Simulation summary

BN (space group F-43m), Si on B's site next to Si on B's site, charge +1, spin 1/2, about C2v symmetry, nucleus: B with 4 N at 1.53 to 1.58 Å, 2.55 Å from the atom with the most spin, mean of 2 alike | PBEsol on HSE06 geometries | isotropic component of the boron-11 hyperfine interaction 7.61 MHz | dipolar hyperfine coupling T of ¹¹B (A∥ = a_iso + 2T) 1.48 MHz | e²qQ/h for ¹¹B -0.52 MHz | site spin magnetisation (Voronoi-cell integration) 0.034 electrons